At the r2SCAN-D4/SMD//B3LYP-D4 level, the aqueous cleavage of the Si-Br bond of Si(SiH3)3-Br (a cluster model of silicon after a halogen's etch) by water (helped by F⁻) (3 further explicit waters, etchant at 1 mol/L, associative path) (remark: this method missed its lab check; no saddle was found, so a constrained structure stands in for it; in ωB97M-V/SMD it lies below a neighboring minimum, so is no barrier from that side) shows a Gibbs free energy of the first transition state (Si-O bond formation) relative to the separated reactants at 25 °C of 26.4 kJ/mol.

According to LC-ωPBE-D3(BJ)/SMD//B3LYP-D4, HF-induced Si–H bond breaking in the SiGe model cluster Si(GeH3)3–H in water (1 M etchant, 3 more waters treated explicitly, associative channel) (remark: this method missed its lab check; in ωB97M-V/SMD it lies below a neighboring minimum, so is no barrier from that side) has a ΔG(separated reactants → TS1) for Si-F formation with 2 H transfers at 25 °C of 85.0 kJ/mol.

At the ωB97M-V/SMD//B3LYP-D4 level, the aqueous Si(OH)3-SiH3 + H2O reaction assisted by HF (Si–Si cleavage in a cluster model of silicon) (1 M etchant, 3 more waters treated explicitly, associative channel) (remark: this method missed its lab check; in ωB97M-V/SMD it lies below a neighboring minimum, so is no barrier from that side) shows a Gibbs free energy of the first transition state (Si-O bond formation) relative to the separated reactants at 25 °C of 65.8 kJ/mol.

According to r2SCAN-D4/SMD//B3LYP-D4, the Ge-Ge bond-breaking attack of OH⁻(aq) on the GeF3-GeH3 cluster model of germanium (1 M etchant, 3 more waters treated explicitly, associative channel) (remark: this method missed its lab check; no saddle was found, so a constrained structure stands in for it) has a G(TS1) − G(separated reactants) for Ge–O bond formation with H transfer at 25 °C of 33.6 kJ/mol.

At the ωB97M-V/SMD//B3LYP-D4 level, the aqueous oxidation of the Si-H bond of SiF3-H by HO2⁻ (3 further explicit waters, etchant at 1 mol/L, multistep oxidation) (remark: this method missed its lab check; no saddle was found, so a constrained structure stands in for it; in ωB97M-V/SMD it lies below a neighboring minimum, so is no barrier from that side) shows a Gibbs free energy of the first transition state (Si-O bond formation) relative to the separated reactants at 25 °C of 12.7 kJ/mol.

According to ωB97M-V/SMD//B3LYP-D4, the aqueous cleavage of the Si-O bond of Si(OH)-O at a corner of the cube Si8O12, whose other corners bear H (a cluster model of SiO2) by HF2⁻ (1 M etchant, 3 more waters treated explicitly, associative channel) (remark: this method missed its lab check; in ωB97M-V/SMD it lies below a neighboring minimum, so is no barrier from that side) has a Gibbs free energy of the first transition state (Si-F bond formation) relative to the separated reactants at 25 °C of 5.4 kJ/mol.

At the LC-ωPBE-D3(BJ)/SMD//B3LYP-D4 level, the aqueous oxidation of the Si-H bond of Si(OSiH3)2(SiH3)-H (a cluster model of silicon's native oxide) by H2O2 (3 further explicit waters, etchant at 1 mol/L, multistep oxidation) (remark: this method missed its lab check; in ωB97M-V/SMD it lies below a neighboring minimum, so is no barrier from that side) shows a G(TS1) − G(separated reactants) for Si–O bond formation with H transfer at 25 °C of 64.0 kJ/mol.

At the ωB97M-V/SMD//B3LYP-D4 level, Si–O scission (cluster: Si(CH3)3-OSiH3, model for: low-k OSG, etchant: NH3, solvent: water) (1 M etchant, 3 more waters treated explicitly, associative channel) (remark: this method missed its lab check; in ωB97M-V/SMD it lies below a neighboring minimum, so is no barrier from that side) shows a Gibbs free energy of the first transition state (Si-N bond formation) relative to the separated reactants at 25 °C of 70.0 kJ/mol.

At the LC-ωPBE-D3(BJ)/SMD//B3LYP-D4 level, the rupture of the Si–F bond in SiH3-F by hydrolysis in aqueous medium with HF as promoter (1 M etchant, 3 more waters treated explicitly, associative channel) (remark: this method missed its lab check; no saddle was found, so a constrained structure stands in for it) shows a Gibbs free energy of the first transition state (Si-O bond formation) relative to the separated reactants at 25 °C of 27.6 kJ/mol.

At the ωB97M-V/C-PCM//B3LYP-D4 level, the aqueous cleavage of the Si-Si bond of Si(OSiH3)2(SiH3)-SiH3 (a cluster model of silicon under its native oxide) by F⁻ (3 further explicit waters, etchant at 1 mol/L, associative path) (remark: this method missed its lab check; no saddle was found, so a constrained structure stands in for it) shows a Gibbs free energy of the first transition state (Si-F bond formation) relative to the separated reactants at 25 °C of 67.9 kJ/mol.

According to PBE0-D3(BJ)/SMD//B3LYP-D4, the aqueous oxidation of the Si-Si bond of Si(SiH3)F2-SiH3 (a cluster model of silicon) by H2O2 with H3O⁺ (nonconcerted oxidation, 3 additional explicit H₂O, 1 M preformed etchant complex) (remark: this method missed its lab check; in ωB97M-V/SMD it lies below a neighboring minimum, so is no barrier from that side) has a G(TS1) − G(separated reactants) for Si–O bond formation with H transfer at 25 °C of 45.0 kJ/mol.

According to ωB97M-V/SMD//B3LYP-D4, the aqueous cleavage of the Si-N bond of Si(NH2)F2-NH2 (a cluster model of silicon nitride) by water (3 further explicit waters, in pure water, associative path) (remark: this method missed its lab check; in ωB97M-V/SMD it lies below a neighboring minimum, so is no barrier from that side) has a Gibbs free energy of the first transition state (Si-O bond formation) relative to the separated reactants at 25 °C of 31.5 kJ/mol, a free energy of the hydrogen-transfer transition state TS2 with respect to the isolated reactants at 25 °C of 37.2 kJ/mol and a G_rel of the 3rd TS (2 H transfers, T = 25 °C, separated reactants as reference) of 35.5 kJ/mol.

At the ωB97M-V/SMD//B3LYP-D4 level, Ge-O bond breaking by HF2⁻(aq) in SiGe modeled as a GeH2(SiH3)-OH cluster (1 M etchant, 3 more waters treated explicitly, associative channel) (remark: this method missed its lab check; no saddle was found, so a constrained structure stands in for it) shows a Gibbs free energy of the first transition state (Ge-F bond formation) relative to the separated reactants at 25 °C of 45.4 kJ/mol and a G_rel of the 3rd TS (Ge-O bond-breaking step, T = 25 °C, zero at isolated reactants) of 24.7 kJ/mol.

According to r2SCAN-D4/SMD//B3LYP-D4, Si-O bond breaking by HF(aq) in SiO2 modeled as a Si(OSiH3)F2-OSiH3 cluster (1 further explicit water, etchant at 1 mol/L, associative path) (remark: this method missed its lab check; in ωB97M-V/SMD it lies below a neighboring minimum, so is no barrier from that side) has a G(TS1) − G(separated reactants) for Si–F bond formation with H transfer at 25 °C of 39.3 kJ/mol.

According to r2SCAN-D4/SMD//B3LYP-D4, the aqueous cleavage of the Si-O bond of SiF3-OSi(CH3)3 (a cluster model of a silylated oxide or low-k film) by F⁻ (1 M etchant, 3 more waters treated explicitly, associative channel) (remark: this method missed its lab check; no saddle was found, so a constrained structure stands in for it) has a Gibbs free energy of the first transition state (Si-F bond formation) relative to the separated reactants at 25 °C of 31.4 kJ/mol.

According to ωB97M-V/C-PCM//B3LYP-D4, Ge-O bond breaking by HCl(aq) in GeO2 modeled as a GeF3-OGe(OH)3 cluster (3 additional explicit water molecules, 1 M preassociated etchant, associative pathway) (remark: this method missed its lab check; no saddle was found, so a constrained structure stands in for it) has a Gibbs free energy of the first transition state (Ge-O bond formation) relative to the separated reactants at 25 °C of 19.2 kJ/mol.